Computed values

Within r2SCAN, Sc₃Ni₂Al₄ (#63) (remark: the magnetic order is undecided) is found to have a maximum local magnetic moment of 0.11 Bohr magnetons, a magnetic polarization J of 0.02 T, a spin polarization ratio at the Fermi energy (absolute value) of 14 % and an energy gain of the FM state over the most stable alternative spin configuration of 2 meV per magnetic atom.
BaGd2MgO5 (Immm) was studied in r2SCAN, where its maximum local magnetic moment equals 6.85 Bohr magnetons, its magnetic polarization J equals 0.00 T and its energy gain of the FM state over the most stable alternative spin configuration equals -4 meV per magnetic atom.
Lu24Cu23GeO72 (P-1) was studied in r2SCAN+U (remark: the magnetic order is undecided), where its maximum local magnetic moment equals 0.30 Bohr magnetons and its magnetic polarization J equals 0.01 T.
Ta₂VSe₂S₄ (#12) was studied in r2SCAN+rVV10, where its maximum local magnetic moment equals 1.84 Bohr magnetons, its magnetic polarization J equals 0.00 T, its spin polarization ratio at the Fermi energy (absolute value) equals 0.00 % and its energy gain of the FM state over the most stable alternative spin configuration equals -95 meV per magnetic atom.
Within r2SCAN+U, Mg₃BeFe₄P₁₆O₄₈ (#3) is found to have a maximum local magnetic moment of 3.46 Bohr magnetons, a magnetic polarization J of 0.00 T and an energy gain of the FM state over the most stable alternative spin configuration of -2 meV per magnetic atom.
CrUSe₄ (#10) was studied in r2SCAN+rVV10 (remark: the magnetic order is undecided), where its maximum local magnetic moment equals 2.88 Bohr magnetons, its magnetic polarization J equals 0.00 T and its energy gain of the FM state over the most stable alternative spin configuration equals -1 meV per magnetic atom.
Within r2SCAN, BaGdCl₅ (#15) (remark: the magnetic order is undecided) is found to have a maximum local magnetic moment of 6.97 Bohr magnetons, a magnetic polarization J of 0.45 T and an energy gain of the FM state over the most stable alternative spin configuration of 0.0 meV per magnetic atom.
PbBiFeTiO₆ (#44) was studied in r2SCAN+U, where its maximum local magnetic moment equals 3.76 Bohr magnetons, its magnetic polarization J equals 0.00 T and its energy gain of the FM state over the most stable alternative spin configuration equals -13 meV per magnetic atom.
Within r2SCANh, Ba₈Cr₇SbF₄₀ (#1) (remark: the magnetic order is undecided) is found to have a maximum local magnetic moment of 2.38 Bohr magnetons, a magnetic polarization J of 0.04 T and an energy gain of the FM state over the most stable alternative spin configuration of -2 meV per magnetic atom.
Ca₈La₈Mn₇Fe₈RhO₄₈ (#1) was studied in r2SCAN+U, where its maximum local magnetic moment equals 3.92 Bohr magnetons, its magnetic polarization J equals 0.79 T and its energy gain of the FM state over the most stable alternative spin configuration equals 2 meV per magnetic atom.
Nb₃AlC (#221) was studied in r2SCAN (remark: the magnetic order is undecided), where its maximum local magnetic moment equals 0.16 Bohr magnetons, its magnetic polarization J equals 0.16 T, its spin polarization ratio at the Fermi energy (absolute value) equals 1 % and its energy gain of the FM state over the most stable alternative spin configuration equals 1 meV per magnetic atom.
Within r2SCAN, FeBi₂ (#140) is found to have a maximum local magnetic moment of 3.00 Bohr magnetons, a magnetic polarization J of 0.00 T, a spin polarization ratio at the Fermi energy (absolute value) of 0.00 % and an energy gain of the FM state over the most stable alternative spin configuration of -24 meV per magnetic atom.
Within r2SCAN, Fe₇Ir (#187) is found to have a maximum local magnetic moment of 2.95 Bohr magnetons, a magnetic polarization J of 2.37 T and a spin polarization ratio at the Fermi energy (absolute value) of 62 %.
Within r2SCAN, Eu₃Ti₂O₅ (#71) (remark: the magnetic order is undecided) is found to have a maximum local magnetic moment of 6.66 Bohr magnetons, a magnetic polarization J of 0.00 T, a spin polarization ratio at the Fermi energy (absolute value) of 0.00 % and an energy gain of the FM state over the most stable alternative spin configuration of -6 meV per magnetic atom.
Within r2SCAN+U+rVV10, Sc₂V₂O₇ (#12) is found to have a maximum local magnetic moment of 0.83 Bohr magnetons, a magnetic polarization J of 0.17 T and an energy gain of the FM state over the most stable alternative spin configuration of 1 meV per magnetic atom.
Within r2SCAN, Ce₃S₄ (#220) is found to have a maximum local magnetic moment of 1.16 Bohr magnetons, a magnetic polarization J of 0.28 T, a spin polarization ratio at the Fermi energy (absolute value) of 95 % and an energy gain of the FM state over the most stable alternative spin configuration of 24 meV per magnetic atom.